Computed values

- Cr2NiAu (space group P4/mmm), +2.4% uniaxial strain parallel to [110]: rev-vdW-DF2 magnetization M 0.0 μB/atom
- IrMn (space group P4/mmm), under +2.4% shear between [110] and [001]: r2SCAN magnetization M 0.0 μB/atom